## CH3CH2I* → C2H5* + I* on Ru(0001) with 2.9 trimethylenemethane units per nm² preadsorbed, 1.02 nm² cell, tmm: trimethylenemethane
harmonic transition-state theory on optB88-vdW//rev-vdW-DF2 results
remark: the same calculation in rev-vdW-DF2 missed its lab check on clean surfaces' barriers
lg(k_fwd/s⁻¹) at 200 °C: 0.1
lg(k_fwd/s⁻¹) at 300 °C: 2.1
lg(k_fwd/s⁻¹) at 400 °C: 3.5
common logarithm of the rate constant of the back reaction in s⁻¹ per site, at 300 °C and unit coverages: -7.8
log10 of the unblocked reaction probability per gas-surface encounter at 300 °C (no blocking by the layer): -10.4

## reaction N2H4* → 2 NH2* on Ir(211) precovered with 1.6 (MeCp) per nm², A = 1.82 nm²
harmonic transition-state theory on r²SCAN+rVV10//rev-vdW-DF2 results
remark: the same calculation in rev-vdW-DF2 missed its lab check on clean surfaces' barriers
lg(k_fwd/s⁻¹) at 200 °C: 11.2
lg(k_fwd/s⁻¹) at 300 °C: 11.6
lg(k_fwd/s⁻¹) at 400 °C: 11.9
common logarithm of the rate constant of the back reaction in s⁻¹ per site, at 300 °C and unit coverages: -12.1

## reaction Rh(CH2CHCHCH2)(Cp)* → Rh(CH2CHCCH2)(Cp)* + H* on Rh(111) precovered with 5.7 NH per nm², A = 1.57 nm²
harmonic transition-state theory on optB88-vdW//rev-vdW-DF2 results
remark: the same calculation in rev-vdW-DF2 missed its lab check on clean surfaces' barriers; an adsorbate's ring lies on the surface, and has nearly left its metal; an adsorbed state may be short-lived; may be too fast, as any rise to the separated fragments isn't counted
lg(k_fwd/s⁻¹) at 200 °C: -0.5
lg(k_fwd/s⁻¹) at 300 °C: 1.9
lg(k_fwd/s⁻¹) at 400 °C: 3.5